Simulation summary

regular Si-Si bond near the Si4O5N2/Si(001) interface with an O atom added, 0.1 Å from interface 2 on the amorphous Si4O5N2 side by HSE06 hybrid DFT (remark: one site in one model) -> net spin moment (charge state +2) 0.00 μB, length of the O atom's shortest bond, to Si (charge state +2) 1.743 Å, intrinsic atomic orbital (IAO) charge of the O atom (charge state +2) -0.82 e
ZnO (space group P63mc) doped with 2.6×10²¹ cm⁻³ V (6.25% of the Zn sublattice), periodic dopants in the neutral charge state, lattice vectors of the r2SCAN-relaxed undoped host, spin-orbit effects omitted by HSE06 on r2SCAN geometries (remark: this method missed its lab check) -> theoretical change in the band gap on doping (between the host-like band edges) -0.184 eV
bare Ni(111) substrate, ordered monolayer of the thiol C18H38S (R-SH → RS* + ½ H2, R = octadecyl), areal density 4.81 nm⁻², 1-molecule supercell by r2SCAN+rVV10 on rev-vdW-DF2 geometries (remark: not checked against measurements) -> reaction energy per molecule (from the uncoated surface and the gas, negative if favourable) -3.26 eV, work function of the uncoated surface 5.00 eV
Sc(cyclo[CCHCHCHCH]) adsorbed on Al/Sc-terminated Al3Sc(111) precovered with 6.9 Sc per nm², A = 1.16 nm² by rev-vdW-DF2 (remark: this method missed its lab check on clean surfaces) -> formation energy (against Sc(s), CH4(g) and H2(g)) 3.07 eV, change in adsorption energy from the clean surface (positive if weaker) -1.05 eV
F diffusion along the Cu(111)/Si-terminated 3C-SiC(111) coincidence interface, 13:9 supercell match, relative rotation 13.9°, with the strain (-1.4% and -1.4%) applied to SiC by DFT (PBEsol) (remark: the same calculation in r2SCAN missed its lab check; an idealized interface) -> activation energy including any defect formation (along [-101]) 2.34 eV, activation energy including any defect formation (along [1-21]) 2.34 eV, activation energy in the easiest direction minus the bulk's 1.13 eV, activation energy in the easiest direction minus the bulk's, plus the segregation energy -1.06 eV
cubic GaAs, W_Ga defect, charge +1, spin 1, about Td symmetry, nucleus: As with 4 Ga at 2.45 to 2.46 Å, 4.72 Å from the atom with the most spin, mean of 12 alike by PBEsol on HSE06 geometries (remark: the isotropic part lacks core polarization; in a test radical the isotropic part was over 25% off the all-electron value) -> isotropic ⁷⁵As hyperfine coupling a 2.40 MHz, axial ⁷⁵As hyperfine coupling b (A∥ = a + 2b) 0.40 MHz
near-interface N_O in an a-HfO2/a-InGaZn4O7 stack, 1.7 Å from interface 2 in a-HfO2, coordinated by 3 Hf by HSE06 hybrid DFT (remark: one site in one model; one charge is only metastable; this method missed its lab check) -> transition level above valence band of amorphous InGaZn4O7 (+1/0) 2.59 eV, transition level below conduction band of amorphous InGaZn4O7 (+1/0) -0.12 eV, transition level above valence band of amorphous HfO2 (+1/0) 2.56 eV, transition level below conduction band of amorphous HfO2 (+1/0) 2.99 eV
perovskite superlattice with SrZrO3 and BaZrO3 layered parallel to the (111) plane, alternating 2 and 2 cation planes, zero stress by HSE06 on r2SCAN+rVV10 geometries (remark: not checked against measurements) -> energy relative to 0.5 perovskite SrZrO3 + 0.5 perovskite BaZrO3 54.5 meV per formula unit
a-SiC:H with 42 at.% H (modeled as Si40C44H60), reaction Si-H + H2S → Si-SH + H2 of one molecule with one Si-H bond, one 1.48 Å bond chosen as representative, whose attacked Si has 1 H, 1 C and 2 Si neighbours and whose leaving H has 1 Si by transition-state theory on r2SCAN+rVV10 (remark: not checked against measurements; the glass is a bond-switching model; may be several orders of magnitude too high; no tunnelling or back reaction) -> log10 of the rate constant in s⁻¹ (once the molecule is beside the bond, 25 °C) -27.2, log10 of the rate per bond in s⁻¹ (in equilibrium with the gas at 1 bar, 25 °C) -37.4
c-Si, B_Si-Te_Si, spin magnetic moments of 0 and 1 μB in charge states +1 and 0, respectively by HISS (remark: depends on the cell's size; such barriers missed their lab check, and real ones can be far lower) -> Marcus capture barrier (electron capture at charge +1) 0.04 eV
adsorbate-free Mo(110), band of the torsion of CH3 bonded to three Mo (mixed with the rock of CH3 bonded to three Mo; one mode per cell) at the reacting site after the step AlMe2(OiPr) → AlMe(OiPr)* + Me*, simulation cell of 1.1 nm² by r2SCAN+rVV10 (remark: not checked against measurements; the product may have lower forms) -> infrared intensity (per cell, field normal to the surface) 0.0 km/mol
polar orthorhombic (Pca21) HfO2 with La on 12.5% of the cation sites and compensating vacancies on 3.12% of the O sites, with the dopants filling adjacent cation planes in turn, normal to the polar phase's c axis, stress-free, Hf28La4O62 cell, single domain, axis 1 the long one and 3 along the polarization as counted from fluorite by r2SCAN meta-GGA (remark: not checked against measurements; the polar phase is strongly distorted) -> piezoelectric constant d33 -1.8 pm/V, piezoelectric constant d31 -0.8 pm/V, piezoelectric constant d32 -1.4 pm/V, piezoelectric constant d15 -0.1 pm/V, piezoelectric constant d24 6.2 pm/V, piezoelectric constant d33,f of a clamped film (along c) -2.60 pm/V
aqueous oxidation of the Si-As bond of SiH2(OH)-AsH2 (a cluster model of arsenic-doped silicon) by H2O2 with HCl, 3 additional explicit water molecules, 1 M preassociated etchant, stepwise oxidation by LC-ωPBE-D3(BJ)/SMD//B3LYP-D4 (remark: this method missed its lab check; the change with temperature is unreliable) -> log10 of the Eyring rate per bond in s⁻¹ (80 °C, 1 mol/L of preassociated etchant) -3.6
vitreous Ta2O5, reaction Ta-O + H2S → Ta-SH + H-O of one molecule with one Ta-O bond, state: product, site: one 2.01 Å bond selected for low TS energy, attacked Ta neighbours: 5 O, leaving O neighbours: 3 Ta, angles to the bond at O: 100°, 141° by r2SCAN+rVV10 (remark: a learned potential made the glass; the attacked bond doesn't fully break; the product is barely a minimum) -> distance from the attacked Ta to the leaving O 2.27 Å, distance from the attacked Ta to the molecule's S 2.53 Å, distance from the molecule's S to the transferred H 1.76 Å, distance from the leaving O to the transferred H 1.06 Å
zinc-blende ZnS(110) with one H2S per outermost Zn, two thirds intact and one third as SH + H, Cl atom (in Cl4Hf; bonded to Hf; Cl-Hf 2.37 Å) of reacted HfCl4 (turned into Cl4H2HfS (with H2S from the slab, on S and Zn)), 0.82 nm⁻² coverage by r2SCAN ΔSCF on r2SCAN+rVV10 geometries (remark: its lab check passed, but had no case like this; the surface is metastable, as it has a lower form; other products may be lower) -> core-level Cl 2p3/2 binding energy (from the vacuum level of the adsorbate-free surface, calibrated to one measured line) 203.87 eV
4H-SiC, N_C-Si_C, 4H polytype, charge 0, spin 1/2, on the hexagonal site of C and the quasi-cubic site of C, about Cs symmetry, nucleus: Si with 4 C at 1.88 Å, 4.92 Å from the atom with the most spin by HSE06 hybrid DFT (remark: this charge is never the stable one; the isotropic part lacks core polarization) -> principal ²⁹Si hyperfine value (smallest in size) -35.4 MHz, principal ²⁹Si hyperfine value (middle in size) -35.4 MHz, principal ²⁹Si hyperfine value (largest in size) -35.5 MHz